Task: estimate the DFT (PBEsol) result for K₃ScH₄F₂ (space group No. 2).
Answer: CBM effective mass 1.32 mₑ

Q: What does hybrid DFT (HSE06) give for the (110) surface of YPtGa4 (space group Cmcm) (8.1 Å film)?
A: The theoretical E_g is 0.00 eV.

Task: estimate the SOGGA result for BaZn2Bi2 (space group I4/mmm).
Answer: density of states within about 0.2 eV of the Fermi energy 0.289 states/eV per atom

Task: estimate the DFT (PBEsol) result for FrZnBi (space group P-6m2).
Answer: lowest zone-centre optic mode frequency (negative when imaginary) 39.99 cm⁻¹